Q: What does LAK on r2SCAN geometries give for substitutionally Ce-doped MgZnO$_2$ (Pmc21, 12.5% of Mg sites, 2.6×10²¹ cm⁻³) (ordered alloy supercell, periodic charge-neutral doping, pristine r2SCAN lattice constants, SOC not included) (remark: not checked against measurements)?
A: The mean energy of the lowest majority-spin Ce f level in the conduction band (above the valence band edge) is 3.64 eV, the bottom of the lowest majority-spin Ce f level in the conduction band (above the valence band edge) is 3.59 eV, the top of the lowest majority-spin Ce f level in the conduction band (above the valence band edge) is 3.66 eV, the filling of the lowest majority-spin Ce f level in the conduction band is 100 % and the share on Ce of the lowest majority-spin Ce f level in the conduction band is 96 %.